Calculated properties

- CH3CH(CH)NC(CH3)NCH(CH3)CH3 adsorbed on Al/Co-terminated CoAl(110): optB88-vdW//rev-vdW-DF2 (remark: the same calculation in rev-vdW-DF2 missed its lab check; the program warned about an electronic state) formation energy relative to CH4(g), NH3(g) and H2(g) 5.64 eV
- cyclo[C(CCH)CHCHCHCH] adsorbed on Mo(110): r2SCAN+rVV10//rev-vdW-DF2 (remark: the same calculation in rev-vdW-DF2 missed its lab check) formation energy referenced to gas-phase CH4 and H2 5.88 eV
- adsorbed CH2CHC on Ni(111): r2SCAN+rVV10//rev-vdW-DF2 (remark: the same calculation in rev-vdW-DF2 missed its lab check) formation energy referenced to gas-phase CH4 and H2 3.61 eV
- Ru(acac)2(CO) adsorbed on Ru(10-15), acac: acetylacetonate: optB88-vdW//rev-vdW-DF2 (remark: the same calculation in rev-vdW-DF2 missed its lab check) formation energy w.r.t. Ru(s) + CH4(g) + H2O(g) + H2(g) 7.49 eV
- interstitial H near the interface of amorphous SiO2 on amorphous InGaZnO4, 0.3 Å into the amorphous SiO2 from interface 2, bonded to 1 O at charge +1, bonded to 1 In + 1 Zn at charge -1, Fermi level at the VBM of amorphous InGaZnO4, against H2 molecules: DFT-HSE06 (remark: one site in one model; its depth differs with its charge; not checked against measurements) defect formation energy in charge state +1 -3.05 eV
- F on O's site in amorphous In-Zn oxide (In:Zn = 2:1), at an O site originally bonded to Zn at 1.98 Å, In at 2.12 Å, In at 2.12 Å, In at 2.59 Å, Fermi level at the conduction band minimum, against ½F2 and ½O2: DFT-HSE06 (remark: a learned potential made the glass; not checked against measurements; one site in one model) formation energy in charge state +1 -1.59 eV
- interstitial Cl in amorphous InGaZnO4 of low density (4.75 g/cm³), mean over sites, Fermi level at the conduction band minimum, against ½Cl2: HSE06 (relaxed in HSE06) (remark: a learned potential made the glass; not checked against measurements) formation energy in charge state -1 -1.90 eV
- F_i in a-In-Ga-O (In:Ga = 2:1), at a site where it rests at charge -1 as a fluoride ion, with F bonded to Ga at 2.05 Å, In at 2.17 Å, In at 2.59 Å, Fermi level at the conduction band minimum, against ½F2: DFT-HSE06 (remark: a learned potential made the glass; not checked against measurements; one site in one model) formation energy in charge state -1 -2.58 eV
- adsorbed BH on Ir(111): RPBE//rev-vdW-DF2 (remark: the same calculation in rev-vdW-DF2 missed its lab check) formation energy referenced to gas-phase BH3 and H2 -1.87 eV
- adsorbed CCHCHCHC on Cu(111): RPBE//rev-vdW-DF2 (remark: the same calculation in rev-vdW-DF2 missed its lab check) formation energy referenced to gas-phase CH4 and H2 9.01 eV
- interstitial O2 molecule in amorphous In-Ga-Zn oxide (In:Ga:Zn = 5:1:6), at a site beside a void where it rests at charge 0 as a triplet O2 molecule, with O bonded to In at 2.64 Å, and O bonded to Zn at 2.29 Å, Zn at 2.38 Å, Fermi level at the conduction band minimum, against O2 gas: DFT-r2SCAN (remark: a learned potential made the glass; not checked against measurements, and a related check on crystals missed; without dispersion; one site in one model) formation energy in charge state 0 0.80 eV
- SiH3SiHSiH3* on Si-terminated C54-TiSi2(111) precovered by Cl* at 10.3 nm⁻², 1.36 nm² cell: optB88-vdW//rev-vdW-DF2 (remark: the same calculation in rev-vdW-DF2 missed its lab check on clean surfaces; the surface itself rearranges; the layer rearranges into a higher form than its reference, and a lower one may exist; an adsorbed state may be short-lived; the layer has a lower arrangement that the search missed; may include a further rebuilding of the surface) formation energy referenced to gas-phase SiH4 and H2 0.07 eV, change in adsorption energy relative to the clean surface (positive = weaker binding) 0.76 eV